Simulation summary

| Formula | Space group | System | Method | Distance from the P atom to its nearest neighbour, Ge (charge 0) [Å] | Displacement of the P atom from the lattice site (charge 0) [Å] | Distance from the P atom to its nearest neighbour, Ge (charge -1) [Å] | Displacement of the P atom from the lattice site (charge -1) [Å] |
|---|---|---|---|---|---|---|---|
| α-quartz germanium dioxide | P3121 | P_O center | DD-RSH-CAM | 2.22 | 0.75 | 2.17 | 0.80 |